First-principles data

[r2SCAN] tetragonal Cs2InH5 in #123, +1% axial strain in the [110] direction: calculated band-gap energy = 1.99 eV
[HSE06] trigonal CoGe4 in #152, in the unit cell of RuGe4: calculated band-gap energy = 0.00 eV
[SOGGA] MgIrRhAl in F-43m, +1% biaxial strain in the (001) plane: calculated band-gap energy = 0.00 eV
[r2SCAN-L] monoclinic Mn3WO8 in #3 (remark: not the ground state): calculated band-gap energy = 0.00 eV
[M06-SX] tetragonal MgAg2ZrSe4 in #82, (001) in-plane biaxial strain of +3.6%: calculated band-gap energy = 2.85 eV
[SCAN0] trigonal NiPtO4 in #164, -1% axial strain in the [0001] direction: calculated band-gap energy = 2.20 eV
[HSE06] rhombohedral LaAlO3: calculated band-gap energy = 5.50 eV [experimental value: band gap 5.6 eV (perovskite)]
[HSE06] Zr3B2 in P4/mbm: calculated band-gap energy = 0.00 eV
[HSE06] Mn5Pb2Al in I4/mmm (remark: doubtful: it relaxed to a cell whose proportions differ from the given one's by over 8%): calculated band-gap energy = 0.00 eV
[r2SCAN] Zn2B2SiO7 in P-421m: calculated band-gap energy = 4.19 eV
[HSE06] orthorhombic MgNbO3 in #63: calculated band-gap energy = 0.00 eV
[PBEsol] tetragonal PbGe4SiN8 in #82, +1.6% axial strain in the [001] direction: calculated band-gap energy = 1.03 eV
[LDA] trigonal ordered TiSe1.75Te0.25 in #156: calculated band-gap energy = 0.00 eV
[r2SCAN+D3(BJ)-ATM] orthorhombic Ti3Ru3IrPt2Sn3 in #44, ε = +2.25% along [100], all other strain components zero: calculated band-gap energy = 0.00 eV
[WC] tetragonal CaAgTeF in #129, -0.5% axial strain in the [001] direction: calculated band-gap energy = 1.24 eV
[HSE06] tetragonal CdSn4Se5 in #87, (001) biaxial strain, ε_∥ = +1.5%, ε_⊥ = 0: calculated band-gap energy = 0.28 eV
[r2SCAN] cubic ScIr2Cd in #225, in the unit cell of ScIr2In: calculated band-gap energy = 0.00 eV
[r2SCAN] Ta2WGe2 in P4/mbm, +1.5% biaxial strain in the (001) plane: calculated band-gap energy = 0.00 eV
[HSE06+D3(BJ)] monoclinic C8H18N2O4 in #12, under 1 GPa pressure: calculated band-gap energy = 6.85 eV
[HSE06] diamond (C): calculated band-gap energy = 5.31 eV [experimental value: band gap 5.4 eV (diamond, 0 K)]
[HSE06+D3] cubic Br in #217: calculated band-gap energy = 2.23 eV
[PBEsol] tetragonal Rb2CaMgSb2 in #115, -0.5% axial strain in the [001] direction: calculated band-gap energy = 1.22 eV
[r2SCAN+D3(BJ)] tetragonal Zr3Te2 in #139, (001) in-plane biaxial strain of -3%: calculated band-gap energy = 0.00 eV
[HSE03] Co2MnAl4 in I4mm (remark: not the ground state; doubtful): calculated band-gap energy = 0.00 eV